| Formula | System | Theory | Remark | Smaller reactive H-O separation at the transition state [Å] | Larger reactive H-O separation at the transition state [Å] | Smaller reactive Hf-O separation at the transition state [Å] | Larger reactive Hf-O separation at the transition state [Å] |
|---|---|---|---|---|---|---|---|
| a-SiO2 with a surface OH coverage of 4.1 per nm² | reaction O-H* + Hf(MeCp)2Me(OMe) → O-Hf(MeCp)2Me* + MeOH (Hf(MeCp)2Me(OMe) = methoxo(methyl)bis(methylcyclopentadienyl)hafnium) at a full inhibitor layer of (dimethylamino)trimethylsilane (bound by SiMe3(NMe2) + H* → SiC3H9* + C2H7N; 2.8 per nm²), 1.45 nm² cell | r²SCAN+rVV10 | one patch of a glass that a learned potential made; the slab has a lower form | 1.00 | 1.90 | 2.15 | 2.95 |